HfO2 [Pca21], Au migration by the interstitial mechanism, path: the lowest for long-range travel along one line, charge +3 / DFT-PBEsol (remark: a rival form or path lies close; not checked against measurements) / migration volume (positive if pressure raises the barrier) 0.9 Å³ / slope of the migration barrier with tensile biaxial strain in the (001) plane 77 meV/% / slope of the migration barrier with tensile strain under uniaxial stress along [100] 53 meV/%